When MoNi₄Pt₃ in No. 139 is calculated with r2SCAN + spin-orbit coupling, the magnetocrystalline anisotropy constant is -1.83 MJ/m³ and the magnetic anisotropy energy (MAE) is -0.30 meV per magnetic atom.

We ran r2SCAN + spin-orbit coupling on anti-PbO-type CoSe and found that its magnetocrystalline anisotropy constant is 0.94 MJ/m³ and its magnetic anisotropy energy (MAE) is 0.21 meV per magnetic atom.

We ran r2SCAN + spin-orbit coupling on Co₂Ni₉Zn in No. 123 and found that its magnetocrystalline anisotropy constant is 0.64 MJ/m³, its magnetic anisotropy energy (MAE) is 0.047 meV per magnetic atom, its anisotropy field is 1.8 T, its hardness parameter κ is 1.01 and its upper bound on (BH)_max is 158 kJ/m³.

We ran HSE06 + spin-orbit coupling on the AlGaSb (Al content 31.25%)/In₀.₁₈₇₅Al₀.₈₁₂₅As₀.₅₆₂₅Sb₀.₄₃₇₅ interface, (001) orientation, at the in-plane lattice constant of GaSb and found that its conduction-band offset (In₀.₁₈₇₅Al₀.₈₁₂₅As₀.₅₆₂₅Sb₀.₄₃₇₅ minus Al₀.₃₁₂₅Ga₀.₆₈₇₅Sb) is -0.036 eV.

We ran r2SCAN+rVV10 on monoclinic Cu₆Sn₅(001) on a cubic Ca₂Ta₂O₇(110) substrate (remark: this method failed a lab check: work of separation) and found that its W_sep is 0.57 J/m2.

We ran DFT (r2SCAN) on AuIrS₂ in No. 15 and found that its Vzz(Au) is -38.1 ×10²¹ V/m², its asymmetry parameter η of the Au EFG tensor is 0.20, its abs(CQ) for Au is 504 MHz, its highest Au NQR frequency is 254 MHz, its Vzz(Ir) is 20.7 ×10²¹ V/m² and its asymmetry parameter η of the Ir EFG tensor is 0.74.

We ran r2SCAN + spin-orbit coupling on LaGdV₂O₈ in No. 119 and found that its orbital moment of Gd for c-axis magnetisation is 0.014 μ_B and its mL(Gd) with spins along the a direction is 0.014 μ_B.

When TiNiSb in F-43m is calculated with vdW-DF2, the total magnetic moment per atom is 0.00 Bohr magnetons per atom.

When LaY₂Cu in No. 123 is calculated with DFT (r2SCAN), the total magnetic moment per atom is 0.00 Bohr magnetons per atom.

We ran r2SCAN+U on CeHg₂In₃Cl₆ in No. 12 and found that its Vzz(Hg) is -44.8 ×10²¹ V/m², its asymmetry parameter η of the Hg EFG tensor is 0.47, its abs(CQ) for Hg is 419 MHz and its highest Hg NQR frequency is 217 MHz.

We ran r2SCAN with HSE06 band edges on O in an interstitial position in Si (under the most favorable growth conditions for the defect) (remark: further charges may be stable) and found that its defect formation energy of the 0 charge state for EF at the valence band edge is 1.73 eV.

We ran DFT (r2SCAN) on Mg₂Ni₃Zn in No. 194 and found that its energy of the lowest plasmon mode is 11.77 eV.

We ran DFT (r2SCAN) on NaLiIrCl₆ in No. 163 and found that its asymmetry parameter η of the Ir EFG tensor is 0.00, its abs(CQ) for Ir is 553 MHz and its highest Ir NQR frequency is 277 MHz.

We ran r2SCAN + spin-orbit coupling on TiVGeN in No. 164 and found that its magnetocrystalline anisotropy constant is -0.082 MJ/m³ and its magnetic anisotropy energy (MAE) is -0.025 meV per magnetic atom.

When Fe₂CoPt in No. 123 is calculated with DFT (r2SCAN), the Vzz(Pt) is 3.40 ×10²¹ V/m² and the asymmetry parameter η of the Pt EFG tensor is 0.00.

We ran r2SCAN+rVV10 on K₂BaHgAs₂ in No. 26 and found that its abs(CQ) for Hg is 435 MHz and its highest Hg NQR frequency is 217 MHz.

When SrLaGa in Cmcm is calculated with DFT (r2SCAN), the Vzz(Sr) is 3.13 ×10²¹ V/m², the asymmetry parameter η of the Sr EFG tensor is 0.88, the abs(CQ) for Sr is 23.1 MHz, the highest Sr NQR frequency is 3.60 MHz, the Vzz(La) is 8.60 ×10²¹ V/m² and the asymmetry parameter η of the La EFG tensor is 0.39.

When amorphous Ge7Te54S39 is calculated with r2SCAN+rVV10, the formation energy per atom (E_form) is 0.044 eV per atom.

When La₂Mg₄CoIr in No. 38 is calculated with DFT (r2SCAN), the abs(CQ) for Ir is 580 MHz and the highest Ir NQR frequency is 331 MHz.

We ran r2SCAN + spin-orbit coupling on TiV₂Te₆ in No. 12 and found that its Ti orbital magnetic moment (spin quantization axis along b) is 0.011 μ_B, its Ti orbital moment for magnetization along [1 0 0.07] is 0.012 μ_B and its V orbital moment for magnetization along [1 0 0.07] is -0.017 μ_B.

We ran DFT (r2SCAN) on Na₂PdSe₂ in No. 36 and found that its m_pol (holes) is 1.9 m₀.

When a substitutional La impurity at the Ba site in Ba₄Nb₂TeO₁₂ in No. 160 (lattice site 3a (0 0 0), growth environment most favourable for its incorporation) is calculated with r2SCAN with HSE06 band edges (remark: further charges may be stable), the formation energy (EF = Eg/2) is 0.11 eV.

We ran DFT (r2SCAN) on the a-Ti₀.₈Sc₀.₂O₁.₉/InAs interface (remark: a learned potential made the glass; this method failed its lab check) and found that its dielectric film density is 3.449 g/cm³ and its gate dielectric optical permittivity ε_opt is 4.668.

When Sc₂Mg₃Fe₂ in No. 65 is calculated with r2SCAN + spin-orbit coupling, the magnetocrystalline anisotropy constant is 0.38 MJ/m³ and the magnetic anisotropy energy (MAE) is 0.17 meV per magnetic atom.